DFT results

Within LDA, perovskite SrTiO3 ((111) film at -3% biaxial strain, space group C2/m, pseudocubic axes a ≤ b ≤ c, single domain at 0 K and fixed strain) (remark: the same calculation in r2SCAN+rVV10 missed its lab check; omits the quantum motion that keeps real SrTiO3 non-polar) is found to have a relative permittivity normal to the film between −1 and +1 MV/cm of 157, an induced out-of-plane polarisation at a field of 1 MV/cm of 13.85 μC/cm2 and an energy density ∫E dP on charging to 1 MV/cm along the surface normal of 6.35 J/cm³.
BaZrO<sub>3</sub> perovskite ((001) film at +2% biaxial strain, space group Fmmm, pseudocubic axes a ≤ b, single domain at 0 K and fixed strain) was studied in LDA (remark: not checked against measurements; its symmetry isn't settled), where its relative permittivity normal to the film between −1 and +1 MV/cm equals 40.6, its induced out-of-plane polarisation at a field of 1 MV/cm equals 3.50 μC/cm2 and its energy density ∫E dP on charging to 1 MV/cm along the surface normal equals 1.74 J/cm³.